Simulation summary

Compound & Space group & System & Method & Remark & Result \\
\hline
WMo2ReS8 & #187 & - & GFN1-xTB (tight binding) & doubtful: it relaxed to a cell whose proportions differ from the given one's by over 8% & electronic density of states near the Fermi level (within about 0.4 eV) 0.209 states/eV per atom \\
antiperovskite Fe3GaC & - & ferromagnetic (111) sheets with alternating magnetization & DFT-PBE & doubtful & electronic density of states near the Fermi level (within about 0.4 eV) 0.772 states/eV per atom; energy relative to the ferromagnetically initialized state -14.03 meV per Fe atom \\
MgTi11Si8 & P4/m & -0.8% biaxial strain in the (001) plane & WC & - & electronic density of states near the Fermi level (within about 0.4 eV) 0.750 states/eV per atom \\
MoCo & #166 & - & DFT-PBEsol & - & electronic density of states near the Fermi level (within about 0.4 eV) 1.149 states/eV per atom; highest spin magnetic moment among all atomic sites 0.917 Bohr magnetons \\
Zr10AlPb6Sn & P-31m & - & DFT (LDA) & - & electronic density of states near the Fermi level (within about 0.4 eV) 0.635 states/eV per atom \\
NbWTi2O8 & P2/m & +2% biaxial strain in the (010) plane, other dimensions held & DFT-PBEsol & - & electronic density of states near the Fermi level (within about 0.4 eV) 0.496 states/eV per atom; strain energy 13.34 meV/atom; ⟨σ∥⟩ (tension positive) 10.01 GPa \\
Ga4Al2Sb2PN3 & #6 & - & r2SCAN+SOC & - & electronic density of states near the Fermi level (within about 0.4 eV) 0.206 states/eV per atom \\
HfSiCSn & Cm & at 0.5 GPa & DFT-PBEsol & - & electronic density of states near the Fermi level (within about 0.4 eV) 0.512 states/eV per atom \\